Computed values

[DFT (PBEsol)] cubic LaPb₃ in Pm3̄m, No. 221: direction-averaged Drude plasma frequency = 6.599 eV, orientation-averaged ρλ product = 10.41 10⁻¹⁶ Ω m², Poisson's ratio (Hill) = 0.310, isotropic aggregate V_P = 2.833 km/s, polycrystalline transverse sound velocity = 1.486 km/s, Debye temperature from elastic constants = 160.9 K